DFT results

## amorphous InGaZnO4 (cooled at 270 K/ps), O atom (neighbours Zn at 1.97 Å (which has 4 O), Zn at 1.97 Å (4 O), Zn at 2.05 Å (4 O), In at 2.20 Å (6 O)), defect-free, quenched sample 4
r2SCAN results
remark: not checked against measurements; a learned potential made the glass
initial-state ΔBE(O 1s) vs. the O mean in the defect-free film: -0.05 eV

## Si₂Ge-back-bonded Ge dangling bond near the interface of SiO₂ with strain-free Si₀.₅Ge₀.₅(001), 0.9 Å into the Si0.5Ge0.5 from interface 1, total charge +1, reaction: Ge-H + H in a bond of the channel → bare Ge + H2
HSE06 + transition-state theory with a kT/h prefactor results
remark: one path at one site in one model; this method missed its lab check
base-10 logarithm of the zero-point-corrected forward rate in s⁻¹ at 125 °C: 0.8
base-10 logarithm of the zero-point-corrected forward rate in s⁻¹ at 400 °C: 6.0
log10(k_reverse [s⁻¹]) at 125 °C, incl. ZPE: 9.1
log10(k_reverse [s⁻¹]) at 400 °C, incl. ZPE: 10.9

## an adlayer of HCOO on Ir(211), 1.09 nm² cell
optB88-vdW//rev-vdW-DF2 results
average formation energy per adsorbate at a coverage of 0.9 nm⁻², relative to gas-phase H₂O, CH₄ and H₂: 0.32 eV
average formation energy per adsorbate at a coverage of 2.7 nm⁻², relative to gas-phase H₂O, CH₄ and H₂: 0.32 eV
average formation energy per adsorbate at a coverage of 3.7 nm⁻², relative to gas-phase H₂O, CH₄ and H₂: 0.49 eV
average formation energy per adsorbate at a coverage of 4.6 nm⁻², relative to gas-phase H₂O, CH₄ and H₂: 0.58 eV
average formation energy per adsorbate at a coverage of 5.5 nm⁻², relative to gas-phase H₂O, CH₄ and H₂: 0.63 eV
average formation energy per adsorbate at a coverage of 7.3 nm⁻², relative to gas-phase H₂O, CH₄ and H₂: 1.02 eV

## In-Ga-Zn oxide (amorphous, 2:1:1 metal atomic ratio), In atom (bonded to 5 O; 3.94 Å from the defect) at an O vacancy (charge +2; the missing O was bonded to 1 In, 1 Ga and 2 Zn; nearest metals Zn at 1.9 Å, In at 2.4 Å, Zn at 2.8 Å, Ga at 2.8 Å and Ga at 3.6 Å)
LAK on r²SCAN geometries results
remark: such values missed their lab check, which had only other elements; a learned potential made the glass; includes a lasting rearrangement of the glass
QCC C_Q for In-115: 245 MHz

## silicon, Zn_Si–Vac_Si pair, N↑ − N↓ equivalent to 0 μB at q = 0 and 1 μB at q = -1
r2SCAN results
remark: it has rearranged away from the named sites; such values missed their lab check
relaxation energy in charge state 0, from the equilibrium geometry of charge state -1: 0.02 eV
Huang-Rhys parameter for charge state 0, from the relaxed geometry of charge state -1: 0.77
energy of the effective phonon mode at charge 0, 1D configuration coordinate for the 0/-1 transition: 27 meV
relaxation energy in charge state -1, from the equilibrium geometry of charge state 0: 0.02 eV
Huang-Rhys parameter for charge state -1, from the relaxed geometry of charge state 0: 0.72
energy of the effective phonon mode at charge -1, 1D configuration coordinate for the 0/-1 transition: 27 meV

## amorphous In-Ga-Zn oxide (In:Ga:Zn = 3:1:1), O atom (neighbours Ga at 1.83 Å (which has 4 O), Zn at 2.02 Å (4 O), In at 2.22 Å (5 O), In at 2.41 Å (6 O); 3.08 Å from the defect) at an O vacancy (charge +2; the missing O was bonded to 2 In, 1 Ga and 1 Zn; nearest metals Zn at 2.1 Å, In at 2.5 Å, In at 2.5 Å, Ga at 2.7 Å and In at 3.5 Å)
r²SCAN ΔSCF results
remark: not checked against measurements; a learned potential made the glass; includes a lasting rearrangement of the glass; without the cell's charged background, about 0.2 eV higher per unit of positive charge
core-electron binding energy shift ΔCEBE of O 1s from the O mean in the defect-free film: 0.38 eV

## gallium(III) nitride [P6₃mc], ordered alloy with Al substituting for 1 of 6 Ga atoms, B4 parent lattice, cell formula Ga₅AlN₆, cell symmetry P31m, total charge 0, shear plane (101̄0), shear direction [1̄21̄0], all other stresses zero
HSE06 on r²SCAN geometries results
remark: not checked against measurements; earlier instabilities weren't tested
ideal shear strength (estimated at the r2SCAN peak strain): 21.0 GPa

## amorphous SiO₂ surface bearing 4.1 OH groups per nm², (cyclopentadienyl)tris(dimethylamido)hafnium adsorbed on a full inhibitor layer of acetic acid (bound by AcOH + OH* → C2H3O2* + H2O; 3.4 per nm²), lateral cell area 1.45 nm², under 10 Pa of gas
transition-state theory on r²SCAN+rVV10 results
remark: not checked against measurements; one patch of a glass that a learned potential made; the slab has a lower form; with estimated vibrations
log10 of the equilibrium fractional coverage of the molecular (non-dissociated) precursor state at 250 °C, ignoring its reactions: -8.5

## isolated slab of 6 cation layers cleaved from bulk brookite TiO₂ parallel to (100), indices based on a 9.2 × 5.4 × 5.1 Å unit cell, bare surfaces
r²SCAN+rVV10 results
remark: not checked against measurements
mean d(M–O_2c) at the surface: 1.83 Å
average Bader charge of 2-fold coordinated surface O: -1.06 e
mean d(M–O_3c) at the surface: 1.95 Å
average Bader charge of 3-fold coordinated surface O: -1.17 e

## clean Ru(0001) surface, reaction RuO4 → RuO3* + O* at a full inhibitor layer of (dimethylamino)trimethylsilane (bound by SiMe3(NMe2) → SiC5H14N* + ½ H2; 1.9 per nm²), lateral cell area 1.57 nm², under 10 Pa of gas
transition-state theory on r²SCAN+rVV10 results
remark: not checked against measurements; from a constrained structure, not a true saddle; the inhibitors move aside, over an unknown barrier; with estimated vibrations
common logarithm of the rate coefficient for the reverse process (per second) at 250 °C: 10.8
log10 of the reactive sticking probability at 250 °C: 0.0

## isolated neutral Cr–Br diatomic system, most stable electronic state found
scalar-relativistic r²SCAN results
highest occupied molecular orbital energy at a separation of 2 Å: -4.79 eV

## bare Cu(111), Cl atom (bonded to Mo, and to 2 Cu of the surface; one of 2 alike) of intact adsorbed MoOCl4, coverage 1.14 per nm²
r²SCAN on r²SCAN+rVV10 geometries results
remark: at best metastable, as a reacted form is lower
Bader charge on Cl in the ground state: -0.56 e
Cl Bader charge (core-hole state, incl. hole charge): -0.04 e
adsorbate's uptake of Bader electrons in response to core ionisation (overstates the charge transfer): 0.61

## monoclinic HfO2 [P21/c], Rh on Hf's site, net spin 0 μB at charge -3 and 1 μB at charge -4, in a metastable form at charge -3
HSE06 results
remark: a lower electronic state was found; one charge is never the lowest (negative U); such barriers missed their lab check, and real ones can be far lower
ΔEb for electron capture, q = -3 (classical, from potential energy curves along the configuration coordinate): 0.06 eV
Marcus-theory energy barrier to electron capture, initial charge -3: 0.04 eV

## splitting of CH₂CH* into CH₂* and CH* on the Mo₅Si₃(110) surface with silicon as the outermost layer
harmonic transition-state theory on optB88-vdW//rev-vdW-DF2 results
remark: the same calculation in rev-vdW-DF2 missed its lab check on barriers
log10(kf/s⁻¹) at 200 °C: 2.7
log10(kf/s⁻¹) at 300 °C: 4.5
log10(kf/s⁻¹) at 400 °C: 5.8
log10 of the reverse rate constant in s⁻¹ at 300 °C, per site at unit coverages: 3.6

## beta-silicon nitride [P6₃/m], Bi_Si center, N↑ − N↓ equivalent to 0 μB at q = +1 and 1 μB at q = 0
HSE06 results
remark: one charge is never the lowest (negative U); such values missed their lab check
relaxation energy in charge state +1, from the equilibrium geometry of charge state 0: 0.86 eV
Huang-Rhys parameter for charge state +1, from the relaxed geometry of charge state 0: 12
energy of the effective phonon mode at charge +1, 1D configuration coordinate for the +1/0 transition: 60 meV
relaxation energy in charge state 0, from the equilibrium geometry of charge state +1: 0.90 eV
Huang-Rhys parameter for charge state 0, from the relaxed geometry of charge state +1: 14
energy of the effective phonon mode at charge 0, 1D configuration coordinate for the +1/0 transition: 58 meV

## reaction PbF₃(g) + e⁻ → PbF₂⁺(g) + F(g) + 2e⁻
CCSD(T)//ωB97X-D3(BJ) results
remark: not checked against measurements
0 K thermochemical limit for the reaction: 12.91 eV